Simulation summary

production of OH⁻ plus InCl by dissociative attachment of a free electron to vapor-phase InCl(OH) | CCSD(T)//ωB97X-D3(BJ) (remark: not checked against measurements) | thermochemical threshold energy at 0 K -0.19 eV
gas-phase dissociative ionization e⁻ + Rh(hfac) → Rh⁺ + hfac + 2 e⁻, hfac: hexafluoroacetylacetonato | ωB97M-V//ωB97X-D3(BJ) (remark: not checked against measurements; a ground state's spin is unsure; an atom's spin-orbit lowering may be too small) | thermochemical threshold energy at 0 K 10.97 eV
dissociative ionization of gaseous Si(GeH₃)F₃ into Si(GeH₃)F₂ + F⁺ + 2 e⁻ by electron impact | r2SCAN-D4//ωB97X-D3(BJ) (remark: not checked against measurements) | thermochemical threshold energy at 0 K 24.19 eV
the gas-phase ion-pair formation e⁻ + AlH(SiH3) → Al(SiH3)⁺ + H⁻ + e⁻ | B2GP-PLYP-D3(BJ)//ωB97X-D3(BJ) (remark: not checked against measurements) | thermochemical threshold energy at 0 K 8.89 eV
gas-phase dissociative ionization e⁻ + iPr-fmd → (CH3)2CHNCNCH(CH3)2⁺ + H + 2 e⁻, parent molecule: the neutral radical of the N,N'-diisopropylformamidinato ligand | CCSD(T)//ωB97X-D3(BJ) (remark: not checked against measurements) | thermochemical threshold energy at 0 K 9.88 eV
the gas-phase dissociative ionization e⁻ + Mo(CO)(NO) → Mo(NO) + CO⁺ + 2 e⁻ | r2SCAN-D4//ωB97X-D3(BJ) (remark: not checked against measurements; a ground state's spin is unsure) | thermochemical threshold energy at 0 K 15.28 eV
gas-phase dissociative electron attachment e⁻ + GeMe3(iPr) → GeMe3⁻ + iPr | PBE0-D3(BJ)//ωB97X-D3(BJ) (remark: not checked against measurements) | thermochemical threshold energy at 0 K 1.89 eV
the gas-phase dissociative electron attachment e⁻ + SiMe3(vinyl) → SiMe3⁻ + C2H3 | r2SCAN-D4//ωB97X-D3(BJ) (remark: not checked against measurements) | thermochemical threshold energy at 0 K 3.27 eV
gas-phase dissociative ionization e⁻ + TiF4(NCMe) → TiF4⁺ + MeCN + 2 e⁻, NCMe: acetonitrile | r2SCAN-D4//ωB97X-D3(BJ) (remark: not checked against measurements) | thermochemical threshold energy at 0 K 14.85 eV
dissociative ionization of gaseous WH₄ into WH₃ + H⁺ + 2 e⁻ by electron impact | PBE0-D3(BJ)//ωB97X-D3(BJ) (remark: not checked against measurements) | thermochemical threshold energy at 0 K 16.46 eV
gas-phase dissociative attachment (e + In(OAc) → OAc + In⁻) | r2SCAN-D4//ωB97X-D3(BJ) (remark: not checked against measurements; an atom's spin-orbit lowering may be too small) | thermochemical threshold energy at 0 K 3.64 eV
dissociative ionization of gaseous CFClI into CFCl + I⁺ + 2 e⁻ by electron impact | B2GP-PLYP-D3(BJ)//ωB97X-D3(BJ) (remark: not checked against measurements) | thermochemical threshold energy at 0 K 11.58 eV
the gas-phase dissociative electron attachment e⁻ + SiMe2(NCO) → SiMe2⁻ + NCO | r2SCAN-D4//ωB97X-D3(BJ) (remark: not checked against measurements) | thermochemical threshold energy at 0 K 3.64 eV
the gas-phase dissociative ionization e⁻ + Rh(acac)(C2H4)2 → Rh(acac)(C2H4)⁺ + C2H4 + 2 e⁻, acac: acetylacetonato | ωB97M-V//ωB97X-D3(BJ) (remark: not checked against measurements) | thermochemical threshold energy at 0 K 8.64 eV
gas-phase dissociative ionization e⁻ + In(NMe2)3 → In(NMe2)2 + NMe2⁺ + 2 e⁻ | ωB97M-V//ωB97X-D3(BJ) (remark: not checked against measurements; a ground state's spin is unsure; the ion is taken intact, though it has a lower isomer) | thermochemical threshold energy at 0 K 11.19 eV
dissociative electron attachment to gas-phase IrI₂ yielding IrI⁻ + I | r2SCAN-D4//ωB97X-D3(BJ) (remark: not checked against measurements; includes a large, rough spin-orbit shift; a ground state's spin is unsure) | thermochemical threshold energy at 0 K 1.00 eV
the gas-phase dissociative ionization e⁻ + BF(NH2) → B(NH2) + F⁺ + 2 e⁻ | r2SCAN-D4//ωB97X-D3(BJ) (remark: not checked against measurements) | thermochemical threshold energy at 0 K 23.46 eV
production of SH⁻ plus P(SH)₂ by dissociative attachment of a free electron to vapor-phase P(SH)₃ | ωB97M-V//ωB97X-D3(BJ) (remark: not checked against measurements) | thermochemical threshold energy at 0 K 0.36 eV
gas-phase DEA process e⁻ + Te(CF₃) → Te + CF₃⁻ | PBE0-D3(BJ)//ωB97X-D3(BJ) (remark: not checked against measurements) | thermochemical threshold energy at 0 K 0.61 eV
gas-phase dissociative ionization e⁻ + ReO2(OMe) → ReO2⁺ + OCH3 + 2 e⁻ | ωB97M-V//ωB97X-D3(BJ) (remark: not checked against measurements; a ground state's spin is unsure) | thermochemical threshold energy at 0 K 14.16 eV
dissociative attachment process e + CF₃I → I⁻ + CF₃ in the gas phase | B2GP-PLYP-D3(BJ)//ωB97X-D3(BJ) (remark: not checked against measurements) | thermochemical threshold energy at 0 K -0.75 eV
gas-phase dissociative electron attachment e⁻ + Ti(NEt2)2 → Ti(NEt2)⁻ + NEt2 | r2SCAN-D4//ωB97X-D3(BJ) (remark: not checked against measurements) | thermochemical threshold energy at 0 K 3.01 eV
the gas-phase dissociative electron attachment e⁻ + IrMe(CO)2 → Ir(CO)2 + CH3⁻ | PBE0-D3(BJ)//ωB97X-D3(BJ) (remark: not checked against measurements) | thermochemical threshold energy at 0 K 2.46 eV
dissociative attachment process e + BClI₂ → I⁻ + BClI in the gas phase | B2GP-PLYP-D3(BJ)//ωB97X-D3(BJ) (remark: not checked against measurements) | thermochemical threshold energy at 0 K 0.44 eV